CuSn4(101) (space group P4/nbm), d_slab = 8.6 Å by r2SCAN meta-GGA (remark: doubtful) => electronic DOS in a window of about ±0.2 eV centered on the Fermi energy 0.350 states/eV per atom
CeCoGeH (space group P4/nmm) by HISS => electronic DOS in a window of about ±0.2 eV centered on the Fermi energy 0.480 states/eV per atom
NiGe (space group P4/nmm), (001) surface, 9.6 Å film by r2SCAN meta-GGA (remark: doubtful) => electronic DOS in a window of about ±0.2 eV centered on the Fermi energy 0.578 states/eV per atom
Ta5W4Al (space group P4/mmm) by GGA-PBEsol => electronic DOS in a window of about ±0.2 eV centered on the Fermi energy 0.526 states/eV per atom
Rb2TcBr2I4 (space group C2/m), (110) surface, 12.3 Å film by MS-B86bl => electronic DOS in a window of about ±0.2 eV centered on the Fermi energy 1.424 states/eV per atom
Y3Ag8(100) (space group C2/m), d_slab = 9.1 Å by GGA-PBEsol => electronic DOS in a window of about ±0.2 eV centered on the Fermi energy 0.598 states/eV per atom
Ba2Sr3Ca4(100) (space group C2/m), d_slab = 8.3 Å by HSE06 hybrid DFT => electronic DOS in a window of about ±0.2 eV centered on the Fermi energy 1.165 states/eV per atom
Sc2Pd3Sn2(11-20) (space group R3m), d_slab = 9.1 Å by HISS => electronic DOS in a window of about ±0.2 eV centered on the Fermi energy 0.525 states/eV per atom